- α-silicon nitride (space group P31c, no. 159), +1.5% (0001) biaxial strain: PET-OMAD-S+D3(BJ) (machine-learned potential) strain energy per atom 6.756 meV/atom, mean in-plane stress σ∥ (positive = tensile) 6.838 GPa
- AlCu (space group Pmmn, no. 59), +1.2% (010) biaxial strain: EAM (force field) (remark: doubtful: it relaxed to a cell whose proportions differ from the given one's by over 8%) strain energy per atom 1.012 meV/atom, mean in-plane stress σ∥ (positive = tensile) 0.907 GPa